Computed values

A neutral As interstitial in Al4PAs2Sb (space group Pm) (pure-element reservoirs, 32-atom supercell) was studied in PET-OMat-S (machine-learned potential), where its energy of formation equals 2.46 eV.

Within r2SCAN, Zr3CN2 (space group P21/m) is found to have a heat of formation of -1.73 eV per atom.